First-principles data

Compound & Space group & System & Method & Remark & Result \\
\hline
Mn3Fe3GaGe & P4mm & - & MACE-MPA-0 (machine-learned potential) & without LO-TO splitting & highest zone-center phonon frequency 231 cm-1 \\
lead zirconium hafnium oxide (Pb$_{2}$ZrHfO$_{6}$) & Pmm2, no. 25 & - & rev-vdW-DF2 & doubtful: it includes the strain energy of another functional's geometry & formation energy -2.75 eV/atom \\
MgGe2SnO5 & P3m1 & - & rVV10 & - & formation energy -1.51 eV/atom \\
magnesium cadmium cobalt oxide (MgCdCoO$_{3}$) & P3m1, no. 156 & - & GGA-PBEsol & - & density 5.220 g/cm³; mean distance to the nearest neighbour 2.006 Å; lattice constant a 3.345 Å; lattice constant c 15.99 Å; mean distance from the Co site to its 4 nearest neighbours 1.961 Å \\
tin zinc sulfide (SnZnS$_{2}$) & - & isolated sheet, on the lattice of SnZnSe2 & r²SCAN & doubtful & electron affinity 4.68 eV \\
titanium tin sulfide (TiSnS$_{4}$) & Imma, no. 74 & -1.5% biaxial strain in the (001) plane & PET-OMAD-S (machine-learned potential) & - & volume 20.7 Å³/atom \\
ordered GeS$_{0.5}$Se$_{0.5}$ & - & isolated sheet, +2% uniaxial strain in its plane, at right angles to a shortest lattice vector, other dimensions held & GGA-PBEsol & - & energy relative to the unstrained cell 1.286 meV/atom; uniaxial stress, positive in tension 0.511 N/m \\
Zr2PtCu & P4/mmm & - & GGA-PBE & - & lowest optical phonon at the zone centre (negative if imaginary) 72.82 cm⁻¹ \\
CdTl2SnSb4 & Cm & - & PET-OMAD-S (machine-learned potential) & - & formation energy 0.10 eV/atom \\
ordered ZnS$_{0.5}$Se$_{0.5}$ & Pmn2$_{1}$, no. 31 & +1.6% biaxial strain in the (010) plane & Stillinger-Weber (force field) & - & energy relative to the unstrained cell 4.274 meV/atom; mean in-plane stress, positive in tension 1.986 GPa \\
lanthanum iron aluminum oxide (La$_{2}$FeAlO$_{6}$) & P4/mmm, no. 123 & at 10 GPa & PET-OMat-S (machine-learned potential) & - & volume 10.7 Å³/atom \\
nickel oxide (NiO) & - & isolated sheet & GGA-PBE & - & mean distance to the nearest neighbour 1.919 Å; height between the outermost atoms 0.000 Å; lattice constant a 2.714 Å; mean distance from the Ni site to its 4 nearest neighbours 1.919 Å \\
arsenopyrite (FeAsS) & - & -2.25% biaxial strain in the (001) plane, other dimensions held & r²SCAN & - & energy relative to the unstrained cell 20.02 meV/atom; mean in-plane stress, positive in tension -10.57 GPa \\
calcium copper oxide (CaCu$_{2}$O$_{4}$) & I4$_{1}$/a, no. 88 & -1.5% biaxial strain in the (001) plane & BLYP+D3 & - & theoretical band gap 0.65 eV \\
TaSbO$_{5}$ & Pm, no. 6 & - & MACE-MPA-0+D3(BJ) (machine-learned potential) & doubtful; without LO-TO splitting & highest zone-center phonon frequency 874 cm-1 \\
ordered Ta$_{0.25}$Nb$_{0.75}$Se$_{2}$ & P3m1, no. 156 & - & GFN1-xTB (tight binding) & - & volume 17.6 Å³/atom \\